Relaxed structures from a DFT study of Be in place of Ga at the 180° domain wall on (21-30) in wurtzite GaN

They can include metastable forms and reference structures, such as a clean host or a free molecule. Learned potentials proposed many of the starting structures, and made any amorphous part.

The defect with the wall at one place (BeGa107N108, charge -1), relaxed in r2SCAN+rVV10:
216
Lattice="10.3488 0 0 0 8.4054 0 -0.0001 2.9988 28.1843" pbc="T T T"
N 2.777 0.242 0.39
N 7.951 0.242 0.388
Ga 4.753 0.261 0.398
Ga 9.928 0.261 0.398
N 0.188 2.034 0.743
Ga 2.165 2.013 0.746
N 5.363 2.034 0.743
Ga 7.34 2.013 0.745
N 2.769 5.655 1.442
N 7.944 5.655 1.44
Ga 4.75 5.662 1.456
Ga 9.925 5.661 1.456
Ga 2.141 7.443 1.752
Ga 7.316 7.443 1.751
N 0.201 7.453 1.763
N 5.376 7.453 1.762
Ga 4.726 2.65 2.454
N 7.957 2.65 2.456
Ga 9.901 2.65 2.455
N 2.783 2.65 2.458
N 0.195 4.444 2.81
Ga 2.14 4.448 2.803
N 5.37 4.443 2.807
Ga 7.315 4.448 2.801
N 2.775 8.051 3.491
Ga 4.724 8.055 3.503
N 7.95 8.051 3.49
Ga 9.898 8.055 3.504
N 5.363 1.45 3.842
Ga 7.313 1.445 3.848
N 0.188 1.45 3.845
Ga 2.138 1.445 3.85
N 2.774 5.045 4.539
Ga 4.723 5.047 4.548
N 7.949 5.045 4.536
Ga 9.898 5.046 4.552
Ga 2.138 6.85 4.886
N 5.362 6.85 4.879
Ga 7.313 6.849 4.883
N 0.187 6.85 4.881
N 2.773 2.047 5.578
Ga 4.723 2.047 5.584
N 7.948 2.046 5.575
Ga 9.899 2.047 5.588
N 0.185 3.849 5.934
Ga 2.135 3.849 5.938
N 5.361 3.848 5.926
Ga 7.312 3.848 5.933
N 2.773 7.449 6.614
Ga 4.723 7.448 6.624
N 7.948 7.448 6.612
Ga 9.898 7.449 6.628
N 0.185 0.845 6.968
Ga 2.135 0.846 6.976
N 5.36 0.844 6.962
Ga 7.311 0.844 6.972
N 2.771 4.446 7.667
Ga 4.722 4.446 7.674
N 7.947 4.446 7.66
Ga 9.9 4.445 7.688
N 5.36 6.25 8.002
Ga 7.309 6.248 8.007
N 0.184 6.253 8.008
Ga 2.132 6.251 8.012
N 2.772 1.442 8.699
Ga 4.72 1.446 8.705
N 7.946 1.44 8.695
Ga 9.897 1.447 8.717
N 5.358 3.244 9.048
N 0.182 3.243 9.066
Ga 2.128 3.24 9.067
Ga 7.308 3.24 9.053
N 2.778 6.859 9.735
N 7.953 6.852 9.73
Ga 4.722 6.849 9.753
Ga 9.899 6.853 9.766
N 5.364 8.646 10.08
Ga 7.31 8.645 10.1
N 0.188 8.653 10.096
Ga 2.129 8.654 10.11
N 2.771 3.835 10.796
Ga 4.708 3.849 10.803
N 7.959 3.838 10.773
Ga 9.907 3.833 10.853
N 0.178 5.634 11.093
Ga 2.153 5.631 11.093
N 5.354 5.636 11.092
Ga 7.336 5.626 11.089
N 2.759 9.283 11.807
Ga 4.733 9.292 11.797
N 7.946 9.256 11.795
Ga 9.934 9.314 11.836
N 5.363 2.645 12.139
Ga 7.343 2.623 12.146
Ga 2.088 2.645 12.204
N 0.142 2.674 12.253
N 2.237 6.244 12.924
N 7.411 6.225 12.929
Ga 5.433 6.255 12.942
Ga 0.255 6.208 12.962
Ga 2.839 8.011 13.28
N 4.822 8.031 13.271
Ga 8.029 7.995 13.277
N 9.999 8.002 13.271
N 7.384 3.249 13.971
Be 0.313 3.259 13.99
N 2.14 3.265 14.012
Ga 5.426 3.259 13.986
N 10.037 4.918 14.266
Ga 2.834 5.011 14.278
N 4.787 5.043 14.291
Ga 8.111 4.995 14.261
Ga 0.281 8.699 14.953
N 2.229 8.652 14.988
Ga 5.466 8.662 14.973
N 7.411 8.662 14.98
N 10.043 2.114 15.232
N 4.794 2.037 15.33
Ga 2.836 2.062 15.304
Ga 8.113 2.059 15.282
Ga 0.283 5.62 15.97
Ga 5.47 5.648 16.007
N 7.42 5.641 15.999
N 2.235 5.653 16.026
Ga 8.059 7.442 16.346
N 10.004 7.445 16.341
Ga 2.872 7.445 16.357
N 4.827 7.448 16.363
Ga 5.47 2.64 17.044
N 7.42 2.639 17.04
Ga 0.285 2.651 16.988
N 2.236 2.645 17.07
Ga 2.873 4.445 17.39
N 4.829 4.444 17.401
Ga 8.053 4.443 17.383
N 9.998 4.448 17.4
Ga 0.288 8.045 18.067
N 2.24 8.049 18.101
Ga 5.466 8.047 18.086
N 7.415 8.045 18.092
N 4.828 9.848 18.444
Ga 2.874 9.852 18.432
Ga 8.057 9.85 18.419
N 10.005 9.852 18.419
Ga 0.29 5.044 19.116
N 2.241 5.046 19.14
Ga 5.465 5.044 19.125
N 7.414 5.045 19.133
Ga 2.876 6.848 19.474
N 4.827 6.846 19.485
Ga 8.054 6.846 19.469
N 10.003 6.848 19.479
Ga 0.289 10.448 20.149
N 2.24 10.448 20.181
Ga 5.466 10.447 20.167
N 7.416 10.447 20.171
Ga 2.876 3.844 20.514
N 4.827 3.844 20.524
Ga 8.053 3.844 20.509
N 10.002 3.845 20.52
Ga 0.289 7.448 21.203
N 2.24 7.447 21.22
Ga 5.465 7.446 21.209
N 7.415 7.446 21.216
Ga 2.876 9.249 21.558
N 4.827 9.248 21.567
Ga 8.053 9.249 21.552
N 10.002 9.251 21.559
Ga 0.288 4.443 22.246
Ga 5.463 4.443 22.25
N 2.239 4.444 22.259
N 7.414 4.444 22.255
Ga 2.876 6.246 22.599
N 4.826 6.246 22.606
Ga 8.051 6.246 22.596
N 10.001 6.246 22.603
Ga 0.286 9.848 23.291
N 2.238 9.848 23.303
Ga 5.461 9.848 23.296
N 7.413 9.847 23.298
Ga 2.876 3.245 23.636
N 4.825 3.246 23.646
Ga 8.051 3.245 23.633
N 9.999 3.247 23.644
Ga 0.287 6.848 24.331
N 2.236 6.843 24.34
Ga 5.461 6.848 24.333
N 7.411 6.843 24.338
Ga 2.875 8.643 24.679
N 4.824 8.647 24.691
Ga 8.05 8.643 24.677
N 9.999 8.648 24.688
Ga 0.285 3.844 25.38
N 2.229 3.849 25.376
Ga 5.459 3.844 25.381
N 7.404 3.849 25.374
Ga 2.873 5.643 25.729
N 4.817 5.642 25.726
Ga 8.048 5.643 25.727
N 9.991 5.643 25.724
N 2.224 9.245 26.42
N 7.399 9.245 26.418
Ga 0.283 9.255 26.429
Ga 5.458 9.255 26.43
Ga 2.849 11.036 26.727
N 4.83 11.043 26.741
Ga 8.024 11.036 26.726
N 10.004 11.043 26.741
Ga 0.259 6.28 27.436
N 2.236 6.259 27.44
Ga 5.434 6.28 27.437
N 7.411 6.259 27.438
Ga 2.845 8.032 27.785
Ga 8.021 8.032 27.783
N 4.822 8.051 27.793
N 9.997 8.051 27.793

The defect with the wall at one place (BeGa107N108, charge -1), relaxed in r2SCAN+rVV10:
216
Lattice="10.3488 0 0 0 8.4054 0 -0.0001 2.9988 28.1843" pbc="T T T"
N 2.777 0.242 0.39
N 7.952 0.242 0.388
Ga 4.754 0.26 0.399
Ga 9.928 0.26 0.398
N 0.188 2.033 0.743
Ga 2.165 2.013 0.746
N 5.363 2.033 0.743
Ga 7.34 2.012 0.745
N 2.769 5.655 1.441
N 7.944 5.654 1.439
Ga 4.75 5.661 1.455
Ga 9.925 5.661 1.456
Ga 2.142 7.443 1.752
Ga 7.317 7.442 1.751
N 0.201 7.453 1.763
N 5.376 7.452 1.762
N 2.783 2.65 2.457
Ga 4.726 2.649 2.454
N 7.958 2.649 2.456
Ga 9.901 2.649 2.455
N 0.196 4.443 2.808
Ga 2.14 4.448 2.802
N 5.371 4.443 2.807
Ga 7.316 4.448 2.8
N 2.776 8.05 3.491
Ga 4.724 8.054 3.503
N 7.951 8.05 3.49
Ga 9.899 8.055 3.505
N 0.189 1.45 3.845
N 5.364 1.449 3.842
Ga 7.314 1.444 3.849
Ga 2.139 1.444 3.85
N 2.775 5.045 4.538
Ga 4.723 5.047 4.547
N 7.95 5.045 4.535
Ga 9.899 5.047 4.551
Ga 2.139 6.85 4.886
N 5.363 6.849 4.88
Ga 7.314 6.849 4.885
N 0.188 6.85 4.882
N 2.774 2.046 5.578
Ga 4.724 2.045 5.585
N 7.949 2.045 5.576
Ga 9.9 2.046 5.589
N 0.186 3.848 5.931
Ga 2.136 3.848 5.936
N 5.362 3.847 5.924
Ga 7.312 3.848 5.931
N 2.774 7.449 6.615
Ga 4.724 7.448 6.625
N 7.948 7.447 6.614
Ga 9.899 7.449 6.628
N 0.186 0.846 6.968
Ga 2.136 0.845 6.976
N 5.361 0.844 6.964
Ga 7.312 0.844 6.973
N 2.772 4.446 7.663
Ga 4.722 4.445 7.67
N 7.949 4.445 7.657
Ga 9.9 4.445 7.684
N 5.362 6.247 8.002
Ga 7.312 6.247 8.014
N 0.185 6.251 8.007
Ga 2.135 6.25 8.016
N 2.774 1.445 8.701
Ga 4.723 1.444 8.712
N 7.947 1.442 8.699
Ga 9.9 1.446 8.721
N 5.359 3.246 9.045
N 0.183 3.246 9.061
Ga 2.13 3.245 9.065
Ga 7.31 3.246 9.053
Ga 4.725 6.848 9.748
N 7.948 6.843 9.738
N 2.776 6.851 9.737
Ga 9.899 6.854 9.759
N 5.36 8.647 10.088
Ga 7.311 8.642 10.093
N 0.184 8.656 10.101
Ga 2.13 8.652 10.101
N 2.77 3.841 10.792
Ga 4.712 3.84 10.797
N 7.956 3.846 10.771
Ga 9.908 3.825 10.845
N 0.197 5.639 11.111
Ga 2.133 5.639 11.131
N 5.37 5.638 11.121
Ga 7.318 5.636 11.143
N 7.961 9.239 11.815
N 2.775 9.266 11.825
Ga 4.714 9.261 11.838
Ga 9.908 9.29 11.871
N 5.358 2.632 12.13
Ga 7.342 2.625 12.132
Ga 2.084 2.648 12.187
N 0.136 2.666 12.241
N 7.97 6.244 12.84
N 2.772 6.263 12.828
Ga 4.742 6.277 12.839
Ga 9.963 6.232 12.86
N 0.188 8.028 13.182
Ga 2.157 8.033 13.177
N 5.37 8.044 13.179
Ga 7.354 8.013 13.178
N 7.377 3.236 13.962
Be 0.314 3.268 13.979
N 2.131 3.255 14.001
Ga 5.423 3.261 13.972
N 10.055 4.906 14.275
Ga 2.801 4.988 14.307
N 4.794 5.024 14.314
Ga 8.094 4.959 14.309
Ga 0.259 8.714 15.002
N 2.246 8.659 15.012
Ga 5.443 8.673 15.019
N 7.424 8.667 15.008
N 10.036 2.123 15.234
N 4.79 2.046 15.328
Ga 8.111 2.05 15.278
Ga 2.837 2.057 15.297
Ga 0.282 5.621 15.956
Ga 5.469 5.646 15.997
N 7.414 5.642 16.006
N 2.228 5.658 16.029
Ga 2.872 7.447 16.349
Ga 8.058 7.441 16.34
N 9.999 7.439 16.343
N 4.822 7.44 16.368
Ga 5.469 2.647 17.043
N 7.419 2.643 17.039
Ga 0.284 2.66 16.99
N 2.236 2.65 17.066
Ga 2.874 4.446 17.393
N 4.828 4.448 17.403
Ga 8.054 4.442 17.391
N 9.998 4.454 17.4
Ga 0.289 8.044 18.071
N 2.24 8.048 18.1
Ga 5.468 8.046 18.091
N 7.415 8.043 18.092
N 4.827 9.848 18.441
Ga 8.055 9.849 18.416
Ga 2.872 9.852 18.427
N 10.004 9.853 18.416
Ga 0.29 5.046 19.115
N 2.241 5.048 19.14
Ga 5.464 5.045 19.126
N 7.412 5.046 19.136
Ga 2.875 6.849 19.474
N 4.826 6.847 19.487
Ga 8.053 6.847 19.471
N 10.002 6.849 19.48
Ga 0.288 10.448 20.147
N 2.239 10.448 20.178
Ga 5.465 10.448 20.165
N 7.416 10.447 20.17
Ga 2.875 3.844 20.513
N 4.826 3.844 20.524
Ga 8.053 3.844 20.51
N 10.002 3.845 20.519
Ga 0.289 7.448 21.204
N 2.239 7.447 21.221
Ga 5.464 7.447 21.211
N 7.414 7.447 21.217
Ga 2.875 9.25 21.556
N 4.827 9.249 21.566
Ga 8.052 9.249 21.551
N 10.002 9.252 21.558
Ga 0.288 4.443 22.246
N 2.238 4.444 22.258
Ga 5.463 4.443 22.25
N 7.413 4.444 22.255
Ga 2.875 6.246 22.599
N 4.825 6.246 22.607
Ga 8.05 6.246 22.596
N 10 6.246 22.603
Ga 0.286 9.849 23.29
N 2.237 9.848 23.302
Ga 5.461 9.848 23.296
N 7.412 9.847 23.298
Ga 2.876 3.245 23.636
N 4.825 3.246 23.647
Ga 8.051 3.245 23.634
N 9.999 3.247 23.644
Ga 0.286 6.848 24.331
N 2.236 6.843 24.34
Ga 5.461 6.847 24.334
N 7.411 6.843 24.338
Ga 2.875 8.643 24.678
N 4.824 8.647 24.691
Ga 8.05 8.643 24.676
N 9.998 8.648 24.687
Ga 0.284 3.844 25.38
N 2.229 3.849 25.375
Ga 5.459 3.844 25.382
N 7.404 3.849 25.374
Ga 2.873 5.643 25.729
N 4.816 5.642 25.726
Ga 8.048 5.643 25.727
N 9.991 5.643 25.724
N 2.224 9.245 26.419
N 7.398 9.245 26.418
Ga 0.283 9.255 26.428
Ga 5.458 9.255 26.43
Ga 2.849 11.036 26.727
N 4.83 11.043 26.742
Ga 8.024 11.036 26.726
N 10.004 11.043 26.741
Ga 0.259 6.279 27.436
N 2.236 6.259 27.44
Ga 5.434 6.28 27.437
N 7.411 6.259 27.439
Ga 2.845 8.032 27.784
Ga 8.021 8.032 27.782
N 4.822 8.05 27.792
N 9.997 8.051 27.792

The defect with the wall at one place (BeGa107N108, charge -1), relaxed in r2SCAN+rVV10:
216
Lattice="10.3488 0 0 0 8.4054 0 -0.0001 2.9988 28.1843" pbc="T T T"
N 2.78 0.242 0.392
N 7.954 0.242 0.391
Ga 4.756 0.26 0.401
Ga 9.931 0.26 0.402
N 0.191 2.033 0.745
Ga 2.168 2.013 0.748
N 5.366 2.033 0.744
Ga 7.343 2.013 0.747
N 2.772 5.654 1.443
N 7.947 5.655 1.442
Ga 4.753 5.661 1.458
Ga 9.928 5.661 1.459
Ga 2.145 7.442 1.755
Ga 7.32 7.442 1.754
N 0.204 7.453 1.766
N 5.379 7.452 1.764
N 2.786 2.649 2.459
Ga 4.73 2.649 2.456
N 7.961 2.65 2.458
Ga 9.904 2.649 2.458
N 0.199 4.443 2.812
Ga 2.144 4.447 2.804
N 5.374 4.442 2.809
Ga 7.319 4.448 2.803
N 2.78 8.05 3.494
Ga 4.728 8.054 3.506
N 7.955 8.05 3.493
Ga 9.903 8.054 3.508
N 0.193 1.449 3.847
N 5.368 1.449 3.844
Ga 2.142 1.444 3.852
Ga 7.318 1.444 3.85
N 2.779 5.044 4.54
Ga 4.728 5.046 4.55
N 7.954 5.045 4.537
Ga 9.903 5.046 4.555
N 0.192 6.849 4.885
Ga 2.143 6.848 4.889
N 5.367 6.848 4.882
Ga 7.319 6.849 4.887
N 2.779 2.045 5.579
Ga 4.729 2.045 5.586
N 7.954 2.046 5.576
Ga 9.904 2.046 5.591
N 0.191 3.848 5.936
Ga 2.141 3.847 5.939
N 5.366 3.846 5.927
Ga 7.318 3.848 5.934
N 2.779 7.446 6.618
Ga 4.729 7.447 6.628
N 7.953 7.448 6.615
Ga 9.904 7.448 6.633
N 0.191 0.845 6.97
Ga 2.14 0.844 6.976
N 5.366 0.843 6.964
Ga 7.317 0.844 6.973
N 2.777 4.444 7.665
Ga 4.728 4.445 7.673
N 7.954 4.446 7.658
Ga 9.905 4.445 7.69
Ga 2.14 6.247 8.019
N 5.367 6.247 8.006
Ga 7.318 6.248 8.016
N 0.191 6.252 8.014
N 2.78 1.441 8.699
Ga 4.729 1.442 8.71
N 7.954 1.444 8.695
Ga 9.905 1.445 8.723
N 5.366 3.243 9.047
N 0.19 3.244 9.069
Ga 2.137 3.242 9.068
Ga 7.319 3.246 9.059
N 2.781 6.847 9.743
N 7.954 6.85 9.739
Ga 4.731 6.846 9.755
Ga 9.907 6.852 9.771
N 5.367 8.649 10.087
N 0.19 8.659 10.104
Ga 2.136 8.65 10.099
Ga 7.318 8.652 10.094
N 2.776 3.827 10.793
Ga 4.727 3.837 10.796
N 7.958 3.847 10.77
Ga 9.91 3.826 10.85
N 0.197 5.64 11.127
Ga 2.139 5.631 11.13
N 5.366 5.64 11.128
Ga 7.319 5.639 11.13
N 2.782 9.256 11.822
Ga 4.729 9.255 11.836
N 7.964 9.255 11.81
Ga 9.912 9.283 11.875
Ga 2.08 2.638 12.21
N 5.399 2.636 12.162
Ga 7.355 2.653 12.193
N 0.152 2.671 12.28
N 7.971 6.25 12.849
N 2.788 6.223 12.864
Ga 4.73 6.244 12.882
Ga 9.915 6.199 12.9
N 0.185 8.009 13.177
Ga 2.159 8.015 13.165
N 5.363 8.034 13.175
Ga 7.351 8.034 13.162
N 8.06 3.285 13.84
N 2.815 3.253 13.868
Ga 4.77 3.28 13.869
Be 9.878 3.286 13.869
N 0.139 4.916 14.206
Ga 2.099 4.979 14.196
N 5.402 5.04 14.218
Ga 7.394 5.007 14.209
N 2.242 8.644 15
Ga 0.256 8.71 14.991
Ga 5.452 8.672 15.01
N 7.425 8.672 14.997
Ga 2.847 2.009 15.344
Ga 8.103 2.049 15.299
N 10.048 2.098 15.264
N 4.828 2.027 15.357
Ga 0.228 5.633 16.004
N 2.224 5.645 16.036
Ga 5.453 5.659 16.049
N 7.428 5.664 16.052
Ga 2.866 7.425 16.337
Ga 8.057 7.455 16.34
N 9.993 7.451 16.35
N 4.813 7.446 16.367
Ga 5.48 2.648 17.043
Ga 0.282 2.653 16.991
N 7.421 2.652 17.042
N 2.233 2.648 17.063
Ga 2.869 4.446 17.38
N 4.819 4.441 17.409
Ga 8.055 4.447 17.392
N 9.992 4.442 17.414
Ga 0.291 8.05 18.077
N 2.241 8.046 18.093
Ga 5.465 8.053 18.092
N 7.412 8.054 18.095
Ga 2.875 9.848 18.431
N 4.828 9.853 18.445
Ga 8.057 9.854 18.422
N 10.005 9.855 18.426
Ga 0.292 5.046 19.125
N 2.241 5.044 19.138
Ga 5.463 5.046 19.132
N 7.411 5.047 19.142
Ga 2.874 6.848 19.471
N 4.825 6.848 19.486
N 10.001 6.85 19.48
Ga 8.051 6.851 19.469
Ga 0.288 10.45 20.154
N 2.24 10.448 20.178
Ga 5.466 10.449 20.169
N 7.416 10.451 20.174
Ga 2.876 3.845 20.514
N 4.826 3.845 20.528
Ga 8.052 3.847 20.515
N 10.002 3.846 20.525
Ga 0.289 7.449 21.206
N 2.239 7.447 21.219
Ga 5.464 7.448 21.212
N 7.414 7.449 21.218
Ga 2.876 9.249 21.557
N 4.827 9.25 21.569
Ga 8.052 9.251 21.554
N 10.002 9.252 21.562
Ga 0.289 4.444 22.251
N 2.239 4.445 22.259
Ga 5.463 4.444 22.254
N 7.413 4.446 22.26
Ga 2.875 6.247 22.599
N 4.826 6.247 22.608
Ga 8.051 6.248 22.598
N 10.001 6.248 22.605
Ga 0.286 9.849 23.294
N 2.238 9.848 23.303
Ga 5.462 9.848 23.298
N 7.413 9.849 23.301
Ga 2.877 3.245 23.638
N 4.825 3.247 23.649
Ga 8.052 3.246 23.637
N 10 3.247 23.648
Ga 0.287 6.848 24.334
N 2.237 6.843 24.341
Ga 5.462 6.848 24.335
N 7.412 6.844 24.341
Ga 2.876 8.643 24.68
N 4.825 8.648 24.693
Ga 8.051 8.644 24.679
N 9.999 8.648 24.691
Ga 0.286 3.845 25.383
N 2.23 3.849 25.378
Ga 5.46 3.845 25.384
N 7.405 3.85 25.377
Ga 2.875 5.644 25.73
N 4.818 5.643 25.727
Ga 8.049 5.644 25.73
N 9.992 5.643 25.727
N 2.225 9.245 26.421
N 7.4 9.245 26.421
Ga 0.285 9.255 26.432
Ga 5.459 9.255 26.433
Ga 2.851 11.037 26.73
N 4.831 11.043 26.744
Ga 8.026 11.037 26.729
N 10.006 11.043 26.744
Ga 0.261 6.28 27.439
N 2.238 6.259 27.441
Ga 5.436 6.28 27.439
N 7.413 6.26 27.441
Ga 2.848 8.032 27.786
Ga 8.023 8.032 27.785
N 4.824 8.051 27.794
N 9.999 8.051 27.795

The defect with the wall at one place (BeGa107N108, charge -1), relaxed in r2SCAN+rVV10:
216
Lattice="10.3488 0 0 0 8.4054 0 -0.0001 2.9988 28.1843" pbc="T T T"
N 2.78 0.242 0.391
N 7.955 0.242 0.392
Ga 4.756 0.26 0.4
Ga 9.931 0.26 0.401
N 0.192 2.033 0.745
Ga 2.169 2.013 0.748
N 5.366 2.032 0.744
Ga 7.343 2.013 0.748
N 2.774 5.655 1.443
N 7.949 5.655 1.443
Ga 4.755 5.661 1.457
Ga 9.929 5.661 1.459
Ga 2.147 7.443 1.754
Ga 7.321 7.443 1.754
N 0.206 7.453 1.765
N 5.381 7.452 1.763
N 2.789 2.65 2.458
Ga 4.732 2.649 2.456
N 7.963 2.65 2.458
Ga 9.907 2.649 2.458
N 0.202 4.443 2.811
Ga 2.147 4.448 2.804
N 5.377 4.442 2.808
Ga 7.322 4.448 2.804
N 2.783 8.05 3.493
Ga 4.732 8.054 3.505
N 7.958 8.051 3.493
Ga 9.906 8.055 3.507
N 0.197 1.45 3.846
N 5.372 1.449 3.843
Ga 2.146 1.445 3.851
Ga 7.321 1.445 3.851
N 2.783 5.045 4.539
Ga 4.732 5.046 4.549
N 7.958 5.045 4.538
Ga 9.907 5.046 4.554
N 0.197 6.85 4.884
Ga 2.148 6.849 4.888
N 5.372 6.849 4.881
Ga 7.323 6.849 4.888
N 2.784 2.046 5.578
Ga 4.734 2.046 5.586
N 7.959 2.046 5.577
Ga 9.909 2.047 5.591
N 0.197 3.848 5.935
Ga 2.147 3.848 5.937
N 5.372 3.847 5.927
Ga 7.323 3.848 5.937
N 2.785 7.448 6.616
Ga 4.735 7.448 6.626
N 7.96 7.448 6.616
Ga 9.91 7.449 6.631
N 0.198 0.846 6.97
Ga 2.147 0.845 6.976
N 5.373 0.844 6.964
Ga 7.324 0.845 6.976
N 2.785 4.445 7.663
Ga 4.736 4.445 7.673
N 7.961 4.446 7.662
Ga 9.912 4.445 7.688
Ga 2.147 6.248 8.016
N 5.374 6.248 8.003
Ga 7.325 6.248 8.016
N 0.198 6.252 8.01
N 2.788 1.444 8.698
Ga 4.737 1.444 8.71
N 7.962 1.445 8.699
Ga 9.913 1.447 8.722
N 5.376 3.244 9.048
N 0.199 3.246 9.068
Ga 2.147 3.244 9.065
Ga 7.328 3.246 9.066
N 2.79 6.849 9.737
N 7.962 6.849 9.738
Ga 4.739 6.847 9.75
Ga 9.914 6.851 9.765
N 5.377 8.648 10.085
N 0.2 8.656 10.101
Ga 2.147 8.651 10.101
Ga 7.329 8.652 10.102
N 2.79 3.837 10.789
Ga 4.743 3.837 10.801
N 7.968 3.847 10.782
Ga 9.922 3.827 10.85
N 0.206 5.646 11.125
Ga 2.149 5.641 11.128
N 5.377 5.645 11.122
Ga 7.329 5.644 11.132
N 7.968 9.243 11.82
N 2.789 9.25 11.822
Ga 4.74 9.258 11.827
Ga 9.921 9.281 11.863
Ga 2.099 2.641 12.187
N 5.406 2.64 12.169
Ga 7.373 2.65 12.205
N 0.168 2.668 12.269
N 2.794 6.238 12.857
Ga 4.74 6.237 12.873
Ga 9.921 6.199 12.894
N 7.973 6.253 12.853
N 0.207 8.019 13.205
Ga 2.145 8.034 13.208
N 5.38 8.038 13.199
Ga 7.328 8.04 13.209
N 2.825 3.239 13.887
N 8.101 3.243 13.894
Ga 4.75 3.251 13.904
Be 9.905 3.253 13.91
N 0.147 4.916 14.195
Ga 2.11 4.993 14.18
N 5.404 5.027 14.204
Ga 7.408 4.994 14.201
N 2.781 8.676 14.907
Ga 4.759 8.695 14.906
N 7.955 8.668 14.91
Ga 9.935 8.736 14.89
Ga 2.112 2.042 15.212
N 0.153 2.124 15.176
Ga 7.403 2.062 15.226
N 5.405 2.046 15.251
Ga 0.226 5.635 15.993
N 2.216 5.641 16.025
N 7.417 5.649 16.046
Ga 5.447 5.66 16.03
Ga 2.834 7.406 16.371
N 4.817 7.426 16.386
Ga 8.034 7.42 16.38
N 10.005 7.434 16.37
Ga 0.228 2.661 17.032
N 2.221 2.651 17.074
Ga 5.445 2.656 17.082
N 7.42 2.658 17.095
Ga 2.857 4.434 17.369
N 4.805 4.446 17.401
Ga 8.047 4.443 17.395
N 9.978 4.454 17.413
Ga 0.282 8.047 18.072
N 2.226 8.049 18.098
Ga 5.455 8.05 18.082
N 7.399 8.052 18.103
N 4.809 9.845 18.445
Ga 8.046 9.848 18.432
N 9.988 9.845 18.433
Ga 2.859 9.853 18.415
N 2.233 5.047 19.132
Ga 5.453 5.049 19.128
Ga 0.285 5.051 19.125
N 7.4 5.05 19.144
Ga 2.868 6.846 19.473
Ga 8.043 6.847 19.479
N 4.817 6.85 19.487
N 9.992 6.851 19.485
Ga 0.283 10.449 20.159
N 2.231 10.446 20.175
Ga 5.455 10.447 20.171
N 7.405 10.447 20.183
Ga 2.866 3.844 20.508
N 4.817 3.844 20.523
Ga 8.042 3.846 20.514
N 9.993 3.845 20.522
Ga 0.282 7.449 21.208
N 2.232 7.447 21.219
Ga 5.456 7.447 21.211
N 7.406 7.449 21.223
Ga 2.868 9.25 21.555
N 4.818 9.249 21.569
Ga 8.044 9.251 21.56
N 9.995 9.252 21.564
Ga 0.282 4.444 22.249
N 2.232 4.444 22.256
Ga 5.456 4.444 22.251
N 7.406 4.445 22.26
Ga 2.869 6.246 22.598
N 4.819 6.246 22.608
Ga 8.044 6.246 22.6
N 9.994 6.247 22.607
Ga 0.281 9.849 23.295
N 2.233 9.848 23.302
Ga 5.455 9.848 23.298
N 7.407 9.848 23.305
Ga 2.871 3.245 23.635
N 4.82 3.247 23.648
Ga 8.046 3.246 23.638
N 9.995 3.247 23.647
Ga 0.283 6.848 24.334
N 2.233 6.843 24.341
Ga 5.457 6.847 24.335
N 7.407 6.843 24.342
Ga 2.872 8.643 24.68
N 4.82 8.647 24.693
Ga 8.047 8.643 24.681
N 9.995 8.648 24.691
Ga 0.282 3.845 25.383
N 2.227 3.849 25.376
Ga 5.457 3.844 25.383
N 7.401 3.849 25.378
Ga 2.872 5.643 25.73
N 4.815 5.642 25.727
Ga 8.046 5.643 25.731
N 9.989 5.643 25.727
N 2.223 9.245 26.421
N 7.398 9.245 26.423
Ga 0.282 9.255 26.431
Ga 5.457 9.254 26.432
Ga 2.849 11.037 26.729
N 4.829 11.042 26.742
Ga 8.023 11.037 26.73
N 10.004 11.043 26.743
Ga 0.26 6.279 27.439
N 2.237 6.26 27.441
Ga 5.435 6.279 27.439
N 7.412 6.26 27.442
Ga 2.847 8.032 27.786
N 4.823 8.05 27.794
Ga 8.022 8.032 27.787
N 9.998 8.05 27.795
